DFT results

A regular Si-Si bond with added 2 H (charge 0; 0.6 Å into the Si from the interface; nearest its centre are Si at 1.4 Å, O at 1.5 Å and O at 1.6 Å) in a stack of SiO2/Si(001) (model 3) was studied in PBEsol on HSE06 geometries (remark: atoms' shifts narrowly missed their lab check; one small model of the interface; atoms move off their sites; a lower structure may be missing), where its initial-state Si 2p binding-energy shift caused by the defect (one atom 4.7 Å from the defect's centre) equals 0.09 eV, its initial-state O 1s binding-energy shift caused by the defect (one atom 4.9 Å from the defect's centre) equals 0.08 eV and its initial-state Si 2p binding-energy shift caused by the defect (one atom 5.3 Å from the defect's centre) equals 0.01 eV. Within PBEsol on HSE06 geometries, a Si dangling bond (backed by two N and one O) with added Cl (charge 0; 0.1 Å into the amorphous SiO2 from the interface; nearest its centre are Cl at 1.0 Å, Si at 1.0 Å and N at 2.2 Å) in a stack of SiO2 on the Si3N4 substrate (remark: atoms' shifts narrowly missed their lab check; one small model of the interface) is found to have an initial-state Si 2p binding-energy shift caused by the defect (one atom 1.0 Å from the defect's centre) of 0.73 eV, an initial-state N 1s binding-energy shift caused by the defect (one atom 2.2 Å from the defect's centre) of 0.02 eV, an initial-state N 1s binding-energy shift caused by the defect (one atom 2.3 Å from the defect's centre) of 0.10 eV, an initial-state O 1s binding-energy shift caused by the defect (one atom 2.3 Å from the defect's centre) of 0.29 eV, an initial-state Si 2p binding-energy shift caused by the defect (one atom 2.7 Å from the defect's centre) of 0.08 eV and an initial-state O 1s binding-energy shift caused by the defect (one atom 2.9 Å from the defect's centre) of -0.03 eV.